DFT results

compound, space group, system, functional, remark, result
tetragonal Bi3CoLa2Rh4, "P-4m2, no. 115", -, DFT-HSE06, -, mean density of states in a window of roughly ±0.2 eV centred on EF 0.377 states/eV per atom; maximum spin magnetic moment on a single atom 2.161 μB
tetragonal Pt5SbSc, "P4/mmm, no. 123", "+3.6% uniaxial strain along [100], other dimensions held", HISS+SOC, -, mean density of states in a window of roughly ±0.2 eV centred on EF 0.098 states/eV per atom; E(ε) − E(0) 18.30 meV/atom; uniaxial stress (tension positive) 9.318 GPa
hexagonal RuSi2Zr6, "P-62m, no. 189", -, DFT-PBEsol, -, mean density of states in a window of roughly ±0.2 eV centred on EF 1.054 states/eV per atom; Voigt–Reuss–Hill shear modulus 50.83 GPa; Young's modulus (Voigt–Reuss–Hill average) 135.3 GPa; C11 208.9 GPa; C12 78.59 GPa; C13 119.0 GPa
tetragonal Bi2Ga3P, "P4/mmm, no. 123", on the lattice of In3PBi2, DFT-PBEsol, -, mean density of states in a window of roughly ±0.2 eV centred on EF 0.518 states/eV per atom
trigonal C4HfNbSi2, "P3m1, no. 156", -, r²SCAN-L, -, mean density of states in a window of roughly ±0.2 eV centred on EF 0.376 states/eV per atom
tetragonal Al5Co2Ir2Rh, "P4/mmm, no. 123", on the lattice of RhCo2Ni2Al5, TM, -, mean density of states in a window of roughly ±0.2 eV centred on EF 0.190 states/eV per atom; DOS spin polarization near EF 39.27 %; maximum spin magnetic moment on a single atom 0.445 μB
ZrTiTa2N4, Pmm2, -2% biaxial strain in the (001) plane, DFT-r2SCAN, -, mean density of states in a window of roughly ±0.2 eV centred on EF 0.339 states/eV per atom; E(ε) − E(0) 18.83 meV/atom; average in-plane stress (tensile positive) -14.44 GPa
orthorhombic Mn3Ni5, "Cmmm, no. 65", "+2% uniaxial strain along [010], other dimensions held", SOGGA, -, mean density of states in a window of roughly ±0.2 eV centred on EF 0.813 states/eV per atom; DOS spin polarization near EF 15.58 %; maximum spin magnetic moment on a single atom 3.332 μB
orthorhombic Cu4Ni3Ru, "Cmm2, no. 35", +2.25% shear strain between [010] and [100], DFT-r2SCAN, -, mean density of states in a window of roughly ±0.2 eV centred on EF 0.923 states/eV per atom; DOS spin polarization near EF -49.07 %; maximum spin magnetic moment on a single atom 1.043 μB
rhombohedral ordered LaP0.8Sb0.2, "R-3m, no. 166", -, MGGAC, -, mean density of states in a window of roughly ±0.2 eV centred on EF 0.108 states/eV per atom
rhombohedral Ba2CuPt, "R3m, no. 160", "-2.25% biaxial strain in the (0001) plane, other dimensions held", r²SCAN+SOC, -, mean density of states in a window of roughly ±0.2 eV centred on EF 0.911 states/eV per atom; avg. Fermi velocity vF 2.969 10⁵ m/s; E(ε) − E(0) 9.760 meV/atom; average in-plane stress (tensile positive) -1.888 GPa
cubic Cu7Nb, "Fm-3m, no. 225", -0.8% biaxial strain in the (001) plane, DFT-PBEsol, "doubtful: a missing or small moment may come from starting with too little spin, or none", mean density of states in a window of roughly ±0.2 eV centred on EF 1.008 states/eV per atom; maximum spin magnetic moment on a single atom 0.001 μB